When PrOI(001) on an InP(100) substrate is calculated with r²SCAN+rVV10, the work of separation is 0.341 J/m², the shortest distance across is 3.39 Å and the interface dipole is -0.416 eV. When Cu/CdZnTe2(110) is calculated with r2SCAN meta-GGA, the interface energy is 0.972 J/m². When I4/mmm Rb2HgO2(110) on Fd-3m Si(111), fit 3 is calculated with r²SCAN+rVV10 with HSE06 band edges, the valence offset (film less substrate) is -1.90 eV and the conduction offset (film less substrate) is 0.380 eV. When InSe/HfNI bilayer is calculated with r²SCAN+rVV10 with HSE06 band edges (remark: this method failed a lab check: barrier for holes), the hole barrier from the lower sheet into the upper is 1.20 eV. We ran r²SCAN+rVV10 on the Cu(111)–Ga2O3(01−12) (corundum type) interface (remark: this method failed a lab check: a work of adhesion's change between two substrates) and found that its work of separation is 1.42 J/m², its work of adhesion (at most twice the metal's surface energy) is 1.42 J/m² and its contact angle is 103 degrees. When F-43m ZnTe(110) on Pnma Ca2SiO4(100) is calculated with r²SCAN+rVV10 with HSE06 band edges, the valence offset (film less substrate) is 2.31 eV and the conduction offset (film less substrate) is -1.59 eV. We ran r2SCAN meta-GGA on Re3Ge7 [Cmcm, No. 63] and found that its density is 10.98 g/cm³, its cohesive energy is 4.95 eV/atom and its states at Fermi level is 0.16 per eV per atom. We ran r²SCAN+rVV10 on I4/mcm W5Si3(101) on R-3m Sr3P2O8(0001) (remark: this method failed a lab check: work of separation) and found that its work of separation is 0.886 J/m². We ran r2SCAN meta-GGA on tetragonal pentatantalum trisilicide and found that its density is 13.01 g/cm³, its cohesive energy is 7.34 eV/atom and its states at Fermi level is 0.417 per eV per atom. When it is measured, the density is 13.06 g/cm³ (X-ray). When GdAlO3(100) grown on Hf2N2S(01-11), coincidence cell 2 is calculated with r²SCAN+rVV10 with HSE06 band edges (remark: 4f levels left out), the valence offset (film less substrate) is -3.23 eV and the conduction offset (film less substrate) is 1.86 eV. When AlF3(01-12) on a CaNb2O6(010) substrate is calculated with r²SCAN+rVV10, the work of separation is 1.05 J/m², the shortest distance across is 1.79 Å and the interface dipole is 2.57 eV. We ran r²SCAN+rVV10 with HSE06 band edges on HfSe2/WSSe bilayer (remark: this method failed a lab check: barrier for holes) and found that its hole barrier from the lower sheet into the upper is 0.629 eV. When InSe(0001) [P63/mmc] grown on AlGaAs2(100) [zincblende (110)] is calculated with r²SCAN+rVV10 with HSE06 band edges, the valence offset (film less substrate) is -0.263 eV and the conduction offset (film less substrate) is -0.891 eV. When Ag2SO4(011) grown on Ge3N4(10-10) is calculated with r²SCAN+rVV10 with HSE06 band edges, the valence offset (film less substrate) is -0.575 eV and the conduction offset (film less substrate) is -1.24 eV. When Sn(110) on a Nb3Te(110) substrate, coincidence cell 2 is calculated with r²SCAN+rVV10, the work of separation is 3.61 J/m², the shortest distance across is 2.81 Å and the contact potential is 0.798 eV. When the TiW/a-HfO2 interface is calculated with r2SCAN meta-GGA (remark: a learned potential made the glass), the work function of the parted electrode is 3.53 eV and the unrelaxed work of separation is 3.86 J/m².